copper (Fm-3m), free-standing (110) nanofilm (thickness 5.06 nm), 40 monolayers, 300 K, transport along [1-10], projected onto atomic spheres
functional: r2SCAN
G_surf/G_total (ballistic, surface states having over 75% of their weight within 5 Å of the surface): 1 %

gaseous bis(acetylacetonato)tin (Sn(acac)2), Sn atom (bonded to 4 O), free gas-phase molecule
functional: r²SCAN ΔSCF on r²SCAN+rVV10 geometries
remark: its calibration, in a metal, may not carry over
EB(Sn 3d5/2) (E_vac = 0, calibrated to one experimental line): 491.93 eV

clean AlN(10-10), F atom (bonded to Al of the surface; F-surface Al 1.67 Å; one of 2 alike) of reacted NF3 (split into N (on N) and 3 × F (on Al)), 1.08 nm⁻² coverage
functional: HSE06 ΔSCF on r²SCAN+rVV10 geometries
remark: its lab check passed, but had no case like this; other products may be lower
binding energy Eb of the fluorine 1s level with respect to the vacuum level of the surface without adsorbates (calibrated to one measured line): 688.85 eV

a-HfO2 (6.7 OH/nm²), dimethylbis(methylcyclopentadienyl)hafnium adsorbed on a full inhibitor layer of aniline (bound by aniline + OH* → C6H6N* + H2O; 4.2 per nm²), less one molecule per cell,, surface cell area 1.19 nm², p = 10 Pa
functional: transition-state theory on rev-vdW-DF2//r²SCAN+rVV10
remark: not checked against measurements; one patch of a glass that a learned potential made; with estimated vibrations
log10 of the equilibrium fractional coverage by the intact molecule at 250 °C, ignoring reactions: -8.5